Calculated properties

Within M06-SX, WCaO$_{4}$ (P2/c, monoclinic) (remark: doubtful: it includes the strain energy of another functional's geometry) is found to have an energy difference ΔE with respect to the I41/a phase of 56.19 meV/atom.